First-principles data

* rhombohedral perovskite LaAlO$_3$, Bi substitutional on Al, charge 0, atom: Bi with 6 O at 2.19 to 2.20 Å, part of the defect: r²SCAN ΔSCF (remark: such values missed their lab check, which had only other elements; the frozen core may make Bi's shifts too large) core-level Bi 4f binding-energy shift (relative to Bi on Al's site at charge +2) -1.70 eV, initial-state part of the Bi 4f shift (relative to Bi on Al's site at charge +2) -1.80 eV, final-state (screening) part of the Bi 4f shift (relative to Bi on Al's site at charge +2) 0.10 eV
* germanium, Bi_{Ge}–P_{Ge} center, at the measured lattice, charge 0, atom: Bi with 3 Ge at 2.71 Å and 1 P at 3.26 Å, part of the defect: PBEsol ΔSCF on r²SCAN geometries (remark: such values missed their lab check, which had only other elements; one k-point can split like atoms by about 0.3 eV; the frozen core may make Bi's shifts too large) core-level Bi 4f binding-energy shift (relative to Bi on Ge's site at charge +1) -0.67 eV